Calculated properties

Compound & Space group & System & Functional & Remark & Result & experimental value \\
\hline
Au-In-Sn-Bi compound AuIn$_2$SnBi & P3m1 & - & BLYP & - & ΔE$_f$ 0.00 eV/atom & - \\
TaZrSTe$_3$ & P3m1 & - & vdW-DF3-opt2 & - & computed bandgap 0.00 eV & - \\
corundum-type V2O3 & R-3c & -0.5% biaxial strain in the (11-20) plane & r2SCAN & - & cell length a 4.973 Å; lattice parameter c 13.97 Å; density ρ 4.958 g/cm3; mean nearest-neighbour distance 1.963 Å; shortest V–neighbor distance in the first coordination shell 1.959 Å; longest center-to-vertex distance in the V coordination polyhedron 2.074 Å & unstrained V2O3 (corundum, R-3c): a = 4.95, c = 14 Å, density = 4.87 g/cm³ (given as specific gravity) \\
Ga$_4$Al$_3$In$_3$P$_4$Sb$_6$ & Cm & P = 3 GPa & PBEsol & - & V/N 25.5 Å³ per atom & - \\
La5As3 & P63/mcm & - & PBEsol & - & ΔE$_f$ -1.14 eV/atom & - \\
C$_2$H$_8$NO$_2$P & P2$_1$/c & - & r2SCAN+D3(BJ)-ATM & - & conduction-band effective mass 0.87 m_0 & - \\
AgPSe & Pnma & -1.6% biaxial strain in the (001) plane & r2SCAN & - & cell length a 12.21 Å; b 3.593 Å; lattice parameter c 6.119 Å; density ρ 5.387 g/cm3; mean nearest-neighbour distance 2.288 Å; shortest P–neighbor distance in the first coordination shell 2.233 Å & - \\
Cr-Al compound Cr$_3$Al$_4$ & I4/mmm & -2.4% (001) biaxial strain & PBEsol+DMFT & - & maximum PM-phase persistent d-shell moment 1.839 μ_B; maximum instantaneous local moment of a d shell 2.575 μ_B & - \\
Cr2NiPt5 & I4/mmm & - & PBEsol & - & density of electronic states g(E) within roughly 0.2 eV on either side of the Fermi level 1.238 states/eV per atom; spin polarization P close to the Fermi level 57.65 %; Hill shear modulus 122.0 GPa; Hill-averaged Young's modulus 315.4 GPa; elastic stiffness c11 440.8 GPa; elastic stiffness c12 129.6 GPa & - \\
CuInTe$_2$ (copper indium telluride) & Pmn2$_1$ & -3% (001) biaxial strain & HSE06 & - & computed bandgap 0.34 eV & unstrained CuInTe2 (chalcopyrite, I-42d): band gap = 0.95 eV (298 K) \\
HfRuGe (hafnium ruthenium germanide) & P-6m2 & same cell size and shape as NbRuGe & HSE06 & - & elastic Debye temperature θ$_D$ 332.6 K & - \\
NaIn$_4$I$_5$ (sodium indium iodide) & R-3m & +2.4% (0001) biaxial strain & HSE06 & - & computed bandgap 2.11 eV & - \\
VSn$_2$PtS$_8$ (vanadium tin platinum sulfide) & P2/m & - & HSE06 & doubtful: the run may have ended in a false, metastable or unconverged electronic or spin state & maximum local spin moment 1.636 μ_B & - \\
Sn$_4$SbAs$_2$ & P1 & - & PBEsol & - & ΔE$_f$ 0.02 eV/atom & - \\
GaAl$_3$N$_2$Sb$_2$ & Pm & - & PET-OMat-S (machine-learned potential) & doubtful: it includes the strain energy of another functional's geometry & ΔE$_f$ -0.32 eV/atom & - \\
MgCu$_3$S$_2$Se$_2$ & R3m & - & HSE06 & - & density of electronic states g(E) within roughly 0.2 eV on either side of the Fermi level 0.519 states/eV per atom & - \\